formula; symmetry; case; theory; remark; result
monoclinic ZrO2; P21/c; interstitial C, net spin 1 μB at charge -3 and 0 μB at charge -4, in a metastable form at charge -3; HSE06 hybrid DFT; "one charge is never the lowest (negative U); the same atoms are lower as another defect; such energies were too low in their lab check"; "Eem for electron capture at q = -3 (vertical, if radiative) 0.50 eV; vertical excitation energy from the defect level to the CBM, initial charge state -4 3.13 eV"
non-crystalline In–Ga–Zn oxide with [In]:[Ga]:[Zn] = 3:2:1; -; random O atom, defects: none; r²SCAN with half a core hole; "such values missed their lab check; a learned potential made the glass"; "centroid of the O K-edge X-ray absorption spectrum between 528 and 548 eV, broadened by 1 eV, aligned to the experimental peak of ZnO and averaged over the 4 sites where O is coordinated by 2 In, 1 Ga and 1 Zn 538.77 eV; E_centroid (O K-edge XAS, 528–548 eV, 1 eV broadening, calibrated to expt. ZnO peak, avg. of the 3 sites bonded to 2 In + 1 Zn) 538.47 eV; E_centroid (O K-edge XAS, 528–548 eV, 1 eV broadening, calibrated to expt. ZnO peak, avg. of the 7 sites bonded to 3 In + 1 Ga) 538.80 eV; E_centroid (O K-edge XAS, 528–548 eV, 1 eV broadening, calibrated to expt. ZnO peak, avg. of the 5 sites bonded to 3 In + 1 Zn) 538.37 eV; centroid of the O K-edge X-ray absorption spectrum between 528 and 548 eV, broadened by 1 eV, aligned to the experimental peak of ZnO and averaged over the 5 sites where O is coordinated by 4 In 538.62 eV; E_centroid (O K-edge XAS, 528–548 eV, 1 eV broadening, calibrated to expt. ZnO peak, avg. of the 3 sites bonded to 1 In + 2 Ga) 539.28 eV"
hexagonal BN; -; nearest-neighbor O_{N}–B_{N} pair, +1 charge state, lattice parameters fixed at experimental values; r2SCAN meta-GGA; -; "atoms-in-molecules (AIM) charge of one boron atom 2.8 Å from the defect's center 1.41 e; average Bader charge of 2 N atoms 3.3 Å from the defect center -2.21 e; average Bader charge of 2 N atoms 3.4 Å from the defect center -2.20 e; atoms-in-molecules (AIM) charge of one nitrogen atom 3.7 Å from the defect's center -2.22 e; atoms-in-molecules (AIM) charge of one nitrogen atom 3.9 Å from the defect's center -2.20 e; atoms-in-molecules (AIM) charge of one boron atom 4.0 Å from the defect's center 2.23 e"
monoclinic HfO₂; -; P_{O}, substitutional on Wyckoff letter e (multiplicity 4), CN(Hf) = 3, CN(O) = 1, overall mean neighbour distance 2.19 Å; r2SCAN meta-GGA; -; "shortest P–Hf bond length, q = -3 2.37 angstrom; magnitude of the P displacement from its lattice site for defect charge -3 1.26 angstrom"
aniline adsorbed on Ge(100)-(2×1), with one SH and one H on each dimer, and every SH on the same side of the row; -; adsorbed without dissociation, 0.78/nm²; r²SCAN+rVV10; -; "adsorbate net charge from Bader analysis 0.01 e; change in vacuum level on adsorption -0.10 eV"
interstitial C near the SiO₂/4H-SiC interfaces on both polar faces; -; 4.5 Å deep in a-SiO₂ on C-face 4H-SiC (0001̄), interface 2, bonded to 1 O and 1 Si in charge state +2, to 1 O and 2 Si in charge state -2; TASK; "one site in one model; includes a wider rearrangement of the stack; the same calculation in HSE06 missed its lab check"; (+1/0) charge transition level above the VBM of 4H-SiC 0.30 eV
non-crystalline In–Ga–Zn oxide with [In]:[Ga]:[Zn] = 1:4:1; -; "Ga atom (bonded to 5 O; 3.79 Å from the defect) at interstitial H (charge +1; as a hydroxyl; nearest metals Ga at 2.5 Å, Ga at 2.6 Å, Ga at 2.6 Å, Ga at 3.1 Å and Ga at 3.2 Å)"; LAK on r²SCAN geometries; "such values missed their lab check; a learned potential made the glass"; quadrupole interaction constant C_Q of the ⁷¹Ga nucleus 11.0 MHz
Cl-substituted 2H-MoS₂ (P63/mmc, 1.56% of S replaced, N_Cl = 5.8×10²⁰ cm⁻³); -; bulk vdW solid, neutral dopant array, undoped-host lattice parameters from r2SCAN+rVV10, site point group m, SOC off; LAK on r²SCAN+rVV10 geometries; "not checked against measurements; another form is close in energy, and other methods may prefer it; other states lie between the host-like edges"; calculated gap between occupied and unoccupied bands of the doped supercell at the sampled k-points 0.414 eV
bare W(110); -; ordered monolayer of the thiol C18H38S (R-SH → RS* + ½ H2, R = octadecyl), 3.54 molecules per nm², 1 per cell; rev-vdW-DF2; "this kind of calculation missed its lab check; such tilts were far too large"; chain tilt θt away from the perpendicular to the surface 52 °
amorphous La2Si2O7; -; one Kr atom, at one cell's lowest site, centred 2.25 Å from the nearest atom of the undisturbed glass, closest contact Kr to O 2.88 Å; r²SCAN+rVV10; "not checked against measurements; a learned potential made the glass; bonds of the glass change"; "solution energy E_sol (gas-phase reference, negative = bound) 0.57 eV; change in zero-point energy on dissolution 0.02 eV"
amorphous InGaZnO4 of low density (5.53 g/cm³); -; "O atom (bonded to 2 In, 1 Ga and 1 Zn; 2.95 Å from the defect) at an O vacancy with one H 2.7 Å away (charge -1; as H on metal; the missing O was bonded to 1 Ga and 2 Zn; the metals nearest to the vacant site are Ga at 1.4 Å, Zn at 1.8 Å, Ga at 2.9 Å, Zn at 3.4 Å and Ga at 3.7 Å)"; r2SCAN meta-GGA; "not checked against measurements; a learned potential made the glass; metals trap two of the electrons, and in HSE06 such forms are almost never as stable as charge +1; without the cell's charged background, about 0.2 eV higher per unit of positive charge; with the core hole its sign may differ"; "ΔEB(O 1s, initial state) with respect to the pristine-film O average 0.13 eV; O 1s binding energy shift without final-state effects, relative to the same atom in the absence of the defect -0.09 eV"
unsupported (1̄11) nanosheet comprising 6 cationic layers of m-HfO₂ (P21/c); -; clean surfaces, 2 Gd substituting for Hf and 1 O vacancy per 44 Å² cell, dopants in the subsurface (second) cation layer; one-shot HSE06 on r²SCAN+rVV10 orbitals and geometries; "not checked against measurements; includes a move of the O vacancy to the surface"; dopant formation energy with bixbyite Gd₂O₃ as source and monoclinic HfO₂ as sink 0.317 eV per Gd